DFT results

r2SCAN+rVV10 predicts that the etch step (*O)3SiCl + HCl(g) + H2O(g) → (*O)2SiCl2 + *OH + H2O(g) (HCl breaking the Si-O back bond, with H2O as the proton's relay) on hydroxylated α-cristobalite SiO2(101) (4.9 OH/nm², single silanols) (1.63 nm² slab model) (remark: not checked against measurements; a proton is already shared or passed in the adsorbed state) has an E(slab with both reactants co-adsorbed) − E(slab) − ΣE(isolated molecules) of -1.40 eV.